Computed values

crystal & symmetry & case & method & remark & result \\
\hline
Heusler Co$_2$GaMn & - & manganese-site tin, 1 in 8 & PBEsol & - & near-Fermi-level density of states (DOS, window half-width ≈ 0.4 eV) 0.662 states/eV per atom; near-E$_F$ spin polarization 54.82 %; net μ$_{spin}$ per cell 29.56 μB; largest on-site spin moment 2.762 μB \\
FeNiPt$_2$ & #123 & iron-site indium, 1 in 8 & HSE06 & doubtful: the run may have ended in a false, metastable or unconverged electronic or spin state & near-Fermi-level density of states (DOS, window half-width ≈ 0.4 eV) 0.255 states/eV per atom; near-E$_F$ spin polarization -29.36 % \\
Ba$_2$NiRh & #160 & neutral barium vacancy (site 1 of 2), 28-atom cell & r2SCAN & - & near-Fermi-level density of states (DOS, window half-width ≈ 0.4 eV) 1.094 states/eV per atom; near-E$_F$ spin polarization 0.79 %; net μ$_{spin}$ per cell 3.468 μB; largest on-site spin moment 0.102 μB \\
dinickel germanide & #194 & germanium-site molybdenum, 25% Mo & HSE06 & - & near-Fermi-level density of states (DOS, window half-width ≈ 0.4 eV) 0.442 states/eV per atom \\
PdCuZnAl & P4mm & Li substituting for Zn, 1 in 8 & r²SCAN+SOC & - & near-Fermi-level density of states (DOS, window half-width ≈ 0.4 eV) 0.265 states/eV per atom \\
Sc3Pd2Al3Si & P31m & neutral Pd-on-Sc antisite, 54-atom cell & PBEsol & - & near-Fermi-level density of states (DOS, window half-width ≈ 0.4 eV) 0.461 states/eV per atom \\
RhHg2 & P4/mmm & Mg substituting for Hg, 1 in 16 & HSE06 & - & near-Fermi-level density of states (DOS, window half-width ≈ 0.4 eV) 0.284 states/eV per atom \\
Heusler Au$_2$InZr & #225 & - & BLYP & - & near-Fermi-level density of states (DOS, window half-width ≈ 0.4 eV) 0.386 states/eV per atom \\
Al$_4$Co$_2$CuNi & #25 & cobalt-site manganese (site 2 of 2), 1 in 8 & N12 & - & near-Fermi-level density of states (DOS, window half-width ≈ 0.4 eV) 0.474 states/eV per atom \\
Ni$_6$P$_4$Sc & #187 & neutral carbon at an interstitial site, 33-atom cell & LDA & - & near-Fermi-level density of states (DOS, window half-width ≈ 0.4 eV) 0.466 states/eV per atom \\
CuFe$_4$NiPt$_3$ & #8 & - & BEEF-vdW & - & near-Fermi-level density of states (DOS, window half-width ≈ 0.4 eV) 0.773 states/eV per atom; near-E$_F$ spin polarization -49.82 %; largest on-site spin moment 2.822 μB \\
Pt9ZnIn2 & P4/mmm & neutral In-on-Pt antisite (site 3 of 4), 24-atom cell & r2SCAN & - & near-Fermi-level density of states (DOS, window half-width ≈ 0.4 eV) 0.559 states/eV per atom \\
C16 Al$_2$Cu & - & copper-site manganese, 12.5% Mn & PBEsol & - & near-Fermi-level density of states (DOS, window half-width ≈ 0.4 eV) 0.414 states/eV per atom; near-E$_F$ spin polarization -6.77 %; net μ$_{spin}$ per cell 1.288 μB; largest on-site spin moment 1.279 μB \\
InFeF3 & Pm-3m & Hg substituting for In, 1 in 8 & r²SCAN-L & doubtful: the cells may be in different spin or electronic states, so their differences needn't come from the stated change & near-Fermi-level density of states (DOS, window half-width ≈ 0.4 eV) 0.505 states/eV per atom \\
Sc3Ir2NiSn3 & P-62m & In substituting for Sn, 16.7% In & vdW-DF-cx & - & near-Fermi-level density of states (DOS, window half-width ≈ 0.4 eV) 0.424 states/eV per atom \\
Zr3Ti2TaN6 & C2/m & - & PBEsol & - & near-Fermi-level density of states (DOS, window half-width ≈ 0.4 eV) 0.391 states/eV per atom; G$_{VRH}$ 172.2 GPa; Young's modulus E in the Hill approximation 430.9 GPa; ν$_H$ 0.251; longitudinal sound speed in the polycrystalline material 7.958 km s⁻¹; v$_t$ (polycrystal) 4.588 km s⁻¹ \\
Au$_2$Ga$_2$NiPdPt$_2$ & #99 & - & HSE06 & - & near-Fermi-level density of states (DOS, window half-width ≈ 0.4 eV) 0.229 states/eV per atom; mixing energy relative to PtPdAuGa and PtNiAuGa in the P4mm structure 15.86 meV atom⁻¹ \\
Sc4Au3In & R-3m & neutral Au vacancy (14-fold site), 32-atom cell & PBEsol & - & near-Fermi-level density of states (DOS, window half-width ≈ 0.4 eV) 0.882 states/eV per atom \\
BaPdSr$_3$ & #221 & neutral palladium vacancy, 35-atom cell & r²SCAN-L & - & near-Fermi-level density of states (DOS, window half-width ≈ 0.4 eV) 0.909 states/eV per atom \\
B$_6$CrV$_2$ & #191 & - & OFR2 & - & near-Fermi-level density of states (DOS, window half-width ≈ 0.4 eV) 0.406 states/eV per atom; near-E$_F$ spin polarization 1.89 %; largest on-site spin moment 1.549 μB \\
Al$_5$Co$_2$ & #194 & cobalt-site tin (12-fold site), 1 in 8 & OFR2 & - & near-Fermi-level density of states (DOS, window half-width ≈ 0.4 eV) 0.374 states/eV per atom \\
HfCoNiIn & F-43m & Fe substituting for Ni, 1 in 8 & PBEsol & - & near-Fermi-level density of states (DOS, window half-width ≈ 0.4 eV) 0.765 states/eV per atom; near-E$_F$ spin polarization -6.87 %; net μ$_{spin}$ per cell 4.607 μB; largest on-site spin moment 0.810 μB \\
AgLaZn$_2$ & #225 & - & HSEsol & - & near-Fermi-level density of states (DOS, window half-width ≈ 0.4 eV) 0.376 states/eV per atom \\
La$_4$Pd$_3$Pt & #25 & palladium-site indium (site 2 of 3), 16.7% In & PBEsol & - & near-Fermi-level density of states (DOS, window half-width ≈ 0.4 eV) 0.787 states/eV per atom \\